PBEsol gives manganese interstitial migration in baddeleyite (zirconia) (path: the lowest for long-range travel along one line, charge +3) (remark: a rival form or path lies close; the supercell may bias an open shell's anisotropy; not checked against measurements) a lowest principal value of the saddle's elastic dipole less the ground state's orientation average (positive if it expands the crystal) of -0.5 eV, a middle principal value of the saddle's elastic dipole less the ground state's orientation average (positive if it expands the crystal) of 10.6 eV and a highest principal value of the saddle's elastic dipole less the ground state's orientation average (positive if it expands the crystal) of 18.8 eV.

RPBE//rev-vdW-DF2 gives the reaction of Ti(N(CH3)2)2Cl2* with AlCl3* to give Ti(N(CH3)2)2Cl* and AlCl4* on Al-terminated γ-TiAl(110) (remark: further bonds break past the saddle) an activation barrier from the separately adsorbed reactants of 1.22 eV.

r2SCAN+rVV10 predicts that ZnEt2 adsorbed on TiN(111), with a full layer of O in the places of the next N (coverage 0.68 per nm², intact) (remark: an idealized termination) has a shortest nonbonded distance from adsorbate Zn to surface Ti of 4.08 Å and a largest change in Zn-C bond length on adsorption of 0.010 Å.

r2SCAN+rVV10 predicts that O3 on unpassivated In0.5Ga0.5As(110) (coverage 0.69 per nm², intact) (remark: this method missed its lab check; the alloy is an ordered stand-in; at best metastable, as a reacted form is lower in r2SCAN+rVV10) has an adsorption energy (negative if bound) of -2.41 eV.

PBEsol on rescaled r2SCAN geometries gives a free-standing 0.8 nm thick (0001) film of MoP in P-6m2 (5 atomic layers, both faces Mo-terminated, with 5.5 H atoms/nm² adsorbed in an ordered layer on the top face, 300 K, current along [1-100]) (remark: not checked against measurements; functionals differ widely on its moments) a ballistic conductance per width (Fermi level shifted by -0.2 eV) of 8.14 G₀/nm, a ballistic conductance per width (Fermi level shifted by -0.1 eV) of 8.59 G₀/nm, a ballistic conductance per width (Fermi level shifted by +0.1 eV) of 6.93 G₀/nm and a ballistic conductance per width (Fermi level shifted by +0.2 eV) of 6.35 G₀/nm.

optB88-vdW//r2SCAN+rVV10 gives the reaction HfCl4 → HfCl4 (which only trades Cl with the surface, and is left with no bond to it) on Cl/Si(100)-(2×1) at one Cl per dimer atom (1.18 nm² cell) (remark: not checked against measurements; a product has no bond to the surface, and might desorb) a reaction energy (from the separated reactants to the adsorbed products) of -0.43 eV.

r2SCAN+rVV10 predicts that a neutral Sn atom on Si's site in Si(110)-Cl surface (1.25 nm² cell) (remark: this method missed its lab check; includes the strain of a crowded layer) has a segregation energy from the sixth atomic layer to the top atomic layer (negative if favourable) of 0.18 eV, a segregation energy from the sixth atomic layer to the second atomic layer (negative if favourable) of -0.05 eV, a segregation energy from the sixth atomic layer to the third atomic layer (negative if favourable) of -0.05 eV and a segregation energy from the sixth atomic layer to the fourth atomic layer (negative if favourable) of -0.04 eV.

ωB97M-V//ωB97X-D3(BJ) gives the gas-phase dissociative ionization e⁻ + ZrCl4(SMe2) → ZrCl3(SMe2)⁺ + Cl + 2 e⁻ (remark: not checked against measurements) a thermochemical threshold energy at 0 K of 10.87 eV.

optB88-vdW//r2SCAN+rVV10 gives the reaction [C5H7O2]* + HfCpCl3 → Cl* + [C5H7O2]Hf(C5H5)Cl2* (HfCpCl3 = trichloro(cyclopentadienyl)hafnium) at a full inhibitor layer of acetylacetone (enol) (bound by Hacac → C5H7O2* + ½ H2; 2.7 per nm²) on bare W(110) surface (1.48 nm² cell) (remark: not checked against measurements; from a constrained structure, not a true saddle) a transition-state energy (relative to the separated reactants) of 1.27 eV and an activation barrier (from the adsorbed state) of 1.94 eV.

r2SCAN gives O trapped at a vacancy of Ru in RuAl in Pm-3m (O next to 2 Al and 3 Ru, including the vacancy's formation, O taken from O2 gas, removed Ru referred to the pure element) (remark: not checked against measurements) a solution energy (without zero-point energy) of -0.15 eV and a solution energy (with zero-point energy) of -0.11 eV.

transition-state theory on optB88-vdW//r2SCAN+rVV10 gives the reaction O-H* + Hf(NMe2)4 → O-Hf(NMe2)3* + HNMe2 (Hf(NMe2)4 = tetrakis(dimethylamido)hafnium) at a full inhibitor layer of methanesulfonic acid (bound by MeSO3H + OH* → CH3SO3* + H2O; 4.2 per nm²) on a-HfO2 with a surface OH coverage of 6.7 per nm² (1.19 nm² cell, gas at 10 Pa) (remark: not checked against measurements; a surface atom is drawn up, over an unknown barrier; from a constrained structure, not a true saddle; one patch of a glass that a learned potential made; other bonds change too; the top may be a constrained point on the way into the layer; with estimated vibrations) a log10 of the reverse rate constant in s⁻¹ (250 °C) of -2.5.

PBE0-D3(BJ) on r2SCAN+rVV10 geometries gives the reaction As-Se + H2O → As-OH + H-Se of one molecule with one As-Se bond in a-As2Se3 (at one 2.5 Å bond picked as typical, with the attacked As bonded to 3 Se, and the leaving Se to 2 As at an angle of 88° to the bond) (remark: the same calculation in r2SCAN+rVV10 missed its lab check on reaction energies; a learned potential made the glass; the attacked bond doesn't fully break) a reaction energy (from the free gas and the empty glass, negative if favourable) of 0.93 eV.

a mean-field microkinetic model on r2SCAN+rVV10//rev-vdW-DF2 (worse than guessing on published processes) gives thermal CoSi ALD on CoSi(100) (Co/Si termination) with the amidinate precursor Co(Me-amd)2 dosed before the co-reactant Si2H6 (doses: 10 Pa for 2 s then 100 Pa for 10 s, with 5 s purges, Me-amd: N,N'-dimethylacetamidinate) (remark: this model missed its lab check; growth from the precursor alone may be false; the precursor already loosens a ligand as it lands; the model has no sink for the precursor's carbon, so any that stays limits growth; the precursor may be bound too weakly, as this method favours another spin; the slab's lower magnetic state isn't used; unlimited, CVD-like growth from an endless supply of gas, off the film's composition, with solid C favoured) a net Co growth per cycle (200 °C) of 12 atoms/nm², a net Si growth per cycle (200 °C) of 24 atoms/nm², a net Co growth per cycle (300 °C) of 310 atoms/nm², a net Si growth per cycle (300 °C) of 620 atoms/nm², a net Co growth per cycle (400 °C) of 5100 atoms/nm² and a net Si growth per cycle (400 °C) of 10000 atoms/nm².

HSE06 on r2SCAN+rVV10 geometries predicts that wurtzite AlN doped with 8.33% In on the cation sites ((0001) film at -3% biaxial strain, one quasi-random Al44In4N48 cell, lowest unconstrained path found for polarization reversal in 48 formula units) (remark: not checked against measurements) has a switching barrier of 100.0 meV per formula unit.

HSE06 on r2SCAN geometries predicts that a Zn atom (bonded to 5 O; 3.12 Å from the defect) at interstitial H (charge -1; as H on metal; nearest metals Zn at 1.8 Å, Ga at 1.8 Å, In at 2.1 Å, In at 2.7 Å and Zn at 3.1 Å) in amorphous InGaZnO4 (remark: such values missed their lab check; a learned potential made the glass; usually not the lowest form at this charge) has a quadrupole coupling C_Q of ⁶⁷Zn of 11.3 MHz.

CCSD(T)//ωB97X-D3(BJ) predicts that the gas-phase dissociative electron attachment e⁻ + MoSCl4 → MoSCl3⁻ + Cl (remark: not checked against measurements; some of this molecule's thresholds have a large triples correction) has a thermochemical threshold energy at 0 K of -0.92 eV.

r2SCAN+rVV10 gives bis(dimethylamino)dimethylsilane adsorbed on bare Pt(111) (1.07 nm² cell) (remark: its electronic state is in doubt) a change in the cell's dipole moment on adsorption (positive if its positive end points outward) of 1.34 e Å, a change in work function on adsorption of -2.28 eV, a zero-point correction to the adsorption energy of 0.07 eV and a harmonic entropy of adsorption (250 °C, 1 bar) of -244 J/(mol K).

r2SCAN+rVV10 gives antipolar orthorhombic (Pbca) HfO2 with Ce on 6.25% of the cation sites (clamped to the polar phase's (001) plane at -3% biaxial strain, in its own lowest orientation, one quasi-random Hf30Ce2O64 cell) a mean Bader charge of Ce of 2.41 e, a mean Bader charge of Hf of 2.73 e and a mean Bader charge of O of -1.35 e.

PBEsol + Boltzmann transport with a constant mean free path gives intermetallic LiPtGa2 in Fm-3m, no. 225 (r2SCAN structure) (remark: the same calculation in r2SCAN missed its lab check) an ordinary weak-field Hall coefficient at 295 K (negative if electron-like) of 1.85 ×10⁻¹⁰ m³/C.

ωB97M-V//ωB97X-D3(BJ) predicts that the gas-phase ion-pair formation e⁻ + MoCl5(NHMe) → MoCl5⁻ + NHMe⁺ (rearranged) + e⁻ (remark: not checked against measurements; far from the other functionals) has a thermochemical threshold energy at 0 K of 2.76 eV.

LAK on r2SCAN geometries predicts that an O atom (bonded to 1 In and 3 Zn; 2.77 Å from the defect) at an O vacancy (charge +2; the missing O was bonded to 4 In; nearest metals In at 2.1 Å, In at 2.3 Å, In at 2.6 Å, In at 2.7 Å and Zn at 3.0 Å) in amorphous In-Zn oxide (In:Zn = 1:1) (remark: such values missed their lab check; a learned potential made the glass; includes a lasting rearrangement of the glass) has a quadrupole coupling C_Q of ¹⁷O of -4.00 MHz.

rev-vdW-DF2 predicts that I2 adsorbed on Si-terminated tetragonal WSi2(112) (remark: this method missed its lab check on binding energies; some starts fell apart, so it may be short-lived) has a harmonic free energy of adsorption at 10 Pa (200 °C) of -0.09 eV, a harmonic free energy of adsorption at 10 Pa (300 °C) of 0.14 eV and a harmonic free energy of adsorption at 10 Pa (400 °C) of 0.37 eV.

LAK + Landauer transport gives the L12 Al3Sc(111)/L12 Al3Sc(111) interface with 8.1 × 10¹⁴ B atoms/cm² (listed from the bottom up, close-packed rows parallel, the two leads aligned) (remark: the same calculation in r2SCAN missed its lab check on sharp joins of pure metals; an idealized interface; a lower structure may exist) a specific resistance of 1.74 fΩ m², a mean electron reflection probability of 48.4 % and a Landauer conductance per area of 0.2784 ×10¹⁵ S/m².

RPBE//rev-vdW-DF2 gives the reaction Ni(Cp)* → Ni(cyclo[CCHCHCHCH])* + H* on Al/Ni-terminated NiAl(110) precovered with 1.8 Ni(Cp) per nm² (1.64 nm² cell) (remark: this method puts whole depositions too far uphill) a reaction energy (each species adsorbed separately) of 1.18 eV.